Simulation summary

[r2SCAN+rVV10] Ca-doped polar orthorhombic HfO2 (Pca2₁) with Ca on 3.12% of cation sites and charge-compensating vacancies on 1.56% of O sites, (001) epitaxial film, -3% biaxial strain, alloy modeled by one Hf31CaO63 SQS: mean net Bader charge of Ca = 1.56 e, mean net Bader charge of Hf = 2.72 e, mean net Bader charge of O = -1.36 e
[r2SCAN+rVV10] P42/nmc tetragonal Hf0.5Zr0.5O2, Ca on 3.12% of cation sites, compensating O vacancies on 1.56% of O sites, coherent with the (001) plane of the polar phase at -3% biaxial strain, in its own most stable orientation, one SQS supercell (Zr16Hf15CaO63): mean net Bader charge of Ca = 1.57 e, mean net Bader charge of Hf = 2.73 e, mean net Bader charge of Zr = 2.69 e, mean net Bader charge of O = -1.36 e